First-principles data

At the r²SCAN level, MnRuCoSi in F-43m, cubic shows a density of states within about 0.4 eV of the Fermi level of 0.548 states/eV per atom, a spin polarisation near the Fermi level of 73.66 % and a largest spin moment on one atom of 3.170 μB.